compound & symmetry & functional & result \\
\hline
CaZnSbF & P4/nmm & r²SCAN & mean phonon frequency (Ca) 159 cm-1; mean phonon frequency (Zn) 123 cm-1; mean phonon frequency (Sb) 111 cm-1; mean phonon frequency (F) 231 cm-1 \\
CsEr$_{6}$CI$_{12}$ & R$\bar{3}$ & r²SCAN+rVV10 & mean phonon frequency 97 cm-1; Debye temperature of the mean phonon frequency 185 K; widest phonon gap 97 cm-1; zero point energy 18.0 meV/atom; isochoric specific heat at 298 K 0.182 J/(g K) \\
VB$_{4}$O$_{7}$ & Cmcm & r²SCAN+U & mean phonon frequency (V) 258 cm-1; mean phonon frequency (B) 830 cm-1; mean phonon frequency (O) 612 cm-1 \\
Zr$_{5}$Sb$_{3}$S & P6$_{3}$/mcm & r²SCAN & mean phonon frequency (Zr) 149 cm-1; mean phonon frequency (Sb) 135 cm-1; mean phonon frequency (S) 280 cm-1 \\
YSi$_{3}$ & I4/mmm & r²SCAN & mean phonon frequency (Y) 134 cm-1; mean phonon frequency (Si) 248 cm-1 \\
CuIn$_{2}$S$_{4}$ & I$\bar{4}$ & r²SCAN & mean phonon frequency (Cu) 133 cm-1; mean phonon frequency (In) 117 cm-1; mean phonon frequency (S) 234 cm-1 \\
Y$_{2}$ZnMnO$_{6}$ & P2$_{1}$/c & r²SCAN+U & mean phonon frequency (Y) 182 cm-1; mean phonon frequency (Zn) 186 cm-1; mean phonon frequency (Mn) 349 cm-1; mean phonon frequency (O) 428 cm-1 \\
Sc$_{2}$AsTe & P6$_{3}$/mmc & r²SCAN & mean phonon frequency (Sc) 195 cm-1; mean phonon frequency (As) 173 cm-1; mean phonon frequency (Te) 116 cm-1 \\